{"compound": "orthorhombic Fe2Pt3Pd3", "space_group": "Cmmm, No. 65", "system": "at p = 20 GPa", "method": "GGA-PBE", "lattice parameter a [angstrom]": 7.610, "b [angstrom]": 7.578, "c-axis lattice parameter [angstrom]": 3.787, "theoretical density [g/cm3]": 15.45, "⟨dNN⟩ [angstrom]": 2.676, "avg. NN distance at the Pd site (12 neighbors) [angstrom]": 2.682}